Calculated properties

[HSE06+D3] DyGeSe3 (R-3), neutral Se vacancy, Se-rich: E_f = 2.7 eV
[r²SCAN] ReSiB (I4mm): ΔH_f = -0.1 eV per atom